Computed values

We ran optB88-vdW//r2SCAN+rVV10 on the reaction O-H* + Co(iPr-amd)2 → O-Co(iPr-amd)* + HiPr-amd (Co(iPr-amd)2 = bis(N,N'-diisopropylacetamidinato)cobalt) at a full inhibitor layer of (dimethylamino)trimethylsilane (bound by SiMe3(NMe2) + H* → SiC3H9* + C2H7N; 2.8 per nm²), less one molecule per cell, on a-SiO$_2$ with an OH site density of 4.1 sites/nm² (1.45 nm² cell) (remark: not checked against measurements; one patch of a glass that a learned potential made; the slab has a lower form) and found that its E$_{TS}$ relative to the separated reactants is -0.77 eV, its reaction barrier from the adsorbed state is 0.44 eV, its TS energy on the inhibited surface relative to that on the uninhibited surface, each at its best site is 0.47 eV, its ΔE$_r$ for forming the adsorbed products from the non-interacting reactants is -1.49 eV and its reaction energy including product desorption, relative to the separated reactants is -0.19 eV.
We ran transition-state theory on r2SCAN+rVV10 on the reaction [C6H6N]* + MoCl5 → Cl* + [C6H6N]MoCl4 at a full inhibitor layer of aniline (bound by aniline + OH* → C6H6N* + H2O; 3.8 per nm²) on native-oxide model for ruthenium consisting of a disordered RuO$_2$ layer on Ru(0001) with 3.8 OH per square nanometre (1.57 nm² cell, gas at 10 Pa) (remark: not checked against measurements; a structure isn't fully relaxed; from a constrained structure, not a true saddle; one patch of a glass that a learned potential made; with estimated vibrations) and found that its log10 of the reactive uptake coefficient at 400 °C is -6.7.
We ran transition-state theory on optB88-vdW//r2SCAN+rVV10 on the reaction [C6H6N]* + Hf(MeCp)2Me2 → Me* + [C6H6N]Hf(MeCp)2Me* (Hf(MeCp)2Me2 = dimethylbis(methylcyclopentadienyl)hafnium) at a full inhibitor layer of aniline (bound by aniline → C6H6N* + ½ H2; 1.9 per nm²), less one molecule per cell, on pristine Ru(0001) (1.57 nm² cell, gas at 10 Pa) (remark: not checked against measurements; from a constrained structure, not a true saddle; the product can fall back, so it assumes a further step that takes 1 s; the true top may be higher; with estimated vibrations) and found that its log10 of the site-normalized net reaction rate in s⁻¹ at 150 °C, with competing channels neglected is 2.2, its log10 of the site-normalized net reaction rate in s⁻¹ at 250 °C, with competing channels neglected is 1.8 and its log10 of the site-normalized net reaction rate in s⁻¹ at 350 °C, with competing channels neglected is -0.4.
We ran transition-state theory on optB88-vdW//r2SCAN+rVV10 on the reaction MoCl5 → MoCl4* + Cl* at a full inhibitor layer of acetylacetone (enol) (bound by Hacac + OH* → C5H7O2* + H2O; 3.3 per nm²) on a-HfO$_2$ with an OH site density of 6.7 sites/nm² (1.19 nm² cell, gas at 10 Pa) (remark: not checked against measurements; an electron may have moved between the precursor and the surface; from a constrained structure, not a true saddle; in the adsorbed product the ligand only bridges to the surface; one patch of a glass that a learned potential made; the adsorbed precursor is ionized, so this holds only at about one per cell; the product can fall back, so it assumes a further step that takes 1 s; the top may be a constrained point on the way into the layer; the top of the way in, as none of the reaction's own was located; with estimated vibrations) and found that its log10 of the site-normalized net reaction rate in s⁻¹ at 250 °C, with competing channels neglected is -18.7, its log10 of the site-normalized net reaction rate in s⁻¹ at 400 °C, with competing channels neglected is -17.6 and its log10 of the site-normalized net reaction rate in s⁻¹ at 550 °C, with competing channels neglected is -16.9.
We ran transition-state theory on r2SCAN+rVV10 on the reaction HfCp(OMe)3 → Hf(C5H5)(OMe)2* + OMe* (HfCp(OMe)3 = (cyclopentadienyl)trimethoxohafnium) at a full inhibitor layer of butanethiol (bound by BuSH → C4H9S* + ½ H2; 6.1 per nm²), less one molecule per cell, on pristine W(110) (1.48 nm² cell, gas at 10 Pa) (remark: not checked against measurements; from a constrained structure, not a true saddle; the inhibitors move aside, over an unknown barrier; the reference layer relaxed to a lower form; with estimated vibrations) and found that its log10 of the pre-exponential factor for the reaction from the adsorbed state in s⁻¹ at 250 °C is 8.2 and its log10(k/s⁻¹) from the adsorbed state at 250 °C is -27.4.
When the reaction Mo(cht)(CO)3 → C10H7MoO3* + H* (by C-H scission, on the surface's metal atoms; Mo(cht)(CO)3 = tricarbonyl(cycloheptatriene)molybdenum) at a full inhibitor layer of 3-hexyne (bound by hexyne → C6H9* + ½ H2; 2.8 per nm²) on bare TiN(100) (1.78 nm² cell, gas at 10 Pa) is calculated with transition-state theory on optB88-vdW//r2SCAN+rVV10 (remark: not checked against measurements; a product has no bond to the surface, and might desorb; with estimated vibrations), the log10 of the site-normalized net reaction rate in s⁻¹ at 150 °C, with competing channels neglected is -23.2, the log10 of the site-normalized net reaction rate in s⁻¹ at 250 °C, with competing channels neglected is -19.4 and the log10 of the site-normalized net reaction rate in s⁻¹ at 350 °C, with competing channels neglected is -16.7.
We ran r2SCAN+rVV10 on the reaction MoCl5 → MoCl4* + Cl* at a full inhibitor layer of ethanol (bound by EtOH → C2H5O* + ½ H2; 5.4 per nm²) on pristine Co(0001) (1.47 nm² cell) (remark: not checked against measurements; a product has no bond to the surface, and might desorb) and found that its ΔE$_r$ for forming the adsorbed products from the non-interacting reactants is -2.17 eV.
We ran optB88-vdW//r2SCAN+rVV10 on the reaction Zr(NMe2)4 → Zr(NMe2)4* (between the inhibitors; Zr(NMe2)4 = tetrakis(dimethylamido)zirconium) at a full inhibitor layer of butanethiol (bound by BuSH + OH* → C4H9S* + H2O; 3.0 per nm²), less one molecule per cell, on hydroxylated ($\bar{1}$11) surface of monoclinic ZrO$_2$, with 4.5 bridging OH groups per nm² (1.33 nm² cell) (remark: not checked against measurements; a lower path may exist; the top may be a constrained point on the way into the layer) and found that its E$_{TS}$ relative to the separated reactants is -0.99 eV and its reaction barrier from the adsorbed state is 0.63 eV.